{"formula": "AlIn₄GaSe₆", "case": "2D slab", "xc": "r2SCAN+D4", "remark": "doubtful", "CBM depth below vacuum [eV]": 4.18}
{"formula": "MgNiO₂", "sg": "R3̄m", "xc": "PBE", "remark": "doubtful", "E − E(P3m1 ordering) [meV per atom]": -15.34}